Formula  Space group  Case  Theory  Result
Mo2Si  I4/mcm  (103) surface  r²SCAN  electron work function 4.31 eV
monoclinic vanadium oxide V₃O₇  C2/c  -  r²SCAN+U with independent particles and r²SCAN+U's gap  polarization anisotropy of the absorption onset 1.04 eV; electronic contribution to the relative permittivity at the independent-particle level 6.09; linear absorption coefficient at a wavelength of 589 nm 0.61 per μm
half-Heusler ZrPtSn  -  -  r²SCAN  LTC in the direction of easiest heat flow at 300 K from the phonon Boltzmann equation at the r2SCAN level 16.51 W/(m·K)
monoclinic MgCrP₂O₇  C2  -  r²SCAN+U, with HSE06's ε∞  low-frequency dielectric constant 11.7